Simulation summary

orthorhombic SrLuCuS3 (space group Cmcm) | HSE06, with r2SCAN's spin-orbit correction | calculated bandgap of the photodiode absorber 2.23 eV
orthorhombic Ba5NbN5 (space group Pbcm) | HSE06, with r2SCAN's spin-orbit correction | calculated bandgap of the photodiode absorber 1.91 eV
monoclinic Na2GeS3 (space group P2_1/c) | HSE06, with r2SCAN's spin-orbit correction | calculated bandgap of the photodiode absorber 3.68 eV
cubic BiRhS (space group P2_13) | HSE06, with r2SCAN's spin-orbit correction | calculated bandgap of the photodiode absorber 0.81 eV
tetragonal ordered Ge0.5Si0.5O2 (space group I-4) | HSE06, with r2SCAN's spin-orbit correction | calculated bandgap of the photodiode absorber 6.80 eV
tetragonal AgCd2BO4 (space group I-42m), wavelength: 355, thickness: 2000, diameter: 50, bias: 3, gap: HSE06, bands: semilocal, electron mobility: 174 | HSE06, with r2SCAN's spin-orbit correction (remark: with an input set by hand) | calculated bandgap of the photodiode absorber 1.38 eV
HgCd2Te2Se (space group I-4m2), wavelength: 850, thickness: 600, diameter: 5, bias: 1.2, gap: HSE06, bands: hse06 | HSE06, with r2SCAN's spin-orbit correction | calculated bandgap of the photodiode absorber 0.57 eV
orthorhombic ZnAlON (space group Pmc2_1) | HSE06, without spin-orbit coupling | calculated bandgap of the photodiode absorber 3.44 eV
orthorhombic Mg2ZnO3 (space group Immm), wavelength: 193, thickness: 1200, diameter: 40, bias: 3, gap: HSE06, bands: semilocal | HSE06, without spin-orbit coupling | calculated bandgap of the photodiode absorber 4.76 eV
alpha-Hf2O(PO4)2 (space group C2/m), wavelength: 248, thickness: 2000, diameter: 80, bias: 5, gap: HSE06, bands: semilocal, hole mobility: 1 | HSE06, with r2SCAN's spin-orbit correction (remark: with an input set by hand) | calculated bandgap of the photodiode absorber 6.75 eV
KCuZrS3 (space group Cmcm) | HSE06, with r2SCAN's spin-orbit correction | calculated bandgap of the photodiode absorber 1.46 eV
monoclinic KSbP2S6 (space group P2_1) | HSE06, with r2SCAN's spin-orbit correction | calculated bandgap of the photodiode absorber 3.03 eV
AgCuCdSiS4 (space group I-4) | HSE06, with r2SCAN's spin-orbit correction | calculated bandgap of the photodiode absorber 2.09 eV
tetragonal Y3Si6N11 (space group P4bm) | HSE06, with r2SCAN's spin-orbit correction | calculated bandgap of the photodiode absorber 4.31 eV
orthorhombic dicalcium silicide, wavelength: 850, thickness: 1500, diameter: 30, bias: 3, gap: G0W0, bands: hse06 | G₀W₀@r2SCAN, without spin-orbit coupling | calculated bandgap of the photodiode absorber 0.86 eV
tetragonal Cu2S (copper(I) sulfide) (space group P4_32_12) | HSE06, without spin-orbit coupling | calculated bandgap of the photodiode absorber 1.47 eV
Ba3Al2P4 (space group Pnma) | HSE06, with r2SCAN's spin-orbit correction | calculated bandgap of the photodiode absorber 2.02 eV
orthorhombic BiCdSe2Br (space group Pnma) | HSE06, with r2SCAN's spin-orbit correction | calculated bandgap of the photodiode absorber 1.76 eV
trigonal TlScMo2O8 (space group P-3m1) | HSE06, with r2SCAN's spin-orbit correction | calculated bandgap of the photodiode absorber 4.56 eV
orthorhombic BaYCuSe3 (space group Cmcm) | HSE06, with r2SCAN's spin-orbit correction | calculated bandgap of the photodiode absorber 1.79 eV
orthorhombic barium disilicide | HSE06, with r2SCAN's spin-orbit correction | calculated bandgap of the photodiode absorber 1.28 eV
triclinic Ba4Ge2Te5Se3 (space group P1) | HSE06, with r2SCAN's spin-orbit correction | calculated bandgap of the photodiode absorber 1.33 eV
tetragonal ZnIn2GeN4 (space group I-42m) | HSE06, with r2SCAN's spin-orbit correction | calculated bandgap of the photodiode absorber 1.54 eV
tetragonal Hg2Cd3SeS4 (space group I-4m2) | HSE06, with r2SCAN's spin-orbit correction | calculated bandgap of the photodiode absorber 1.01 eV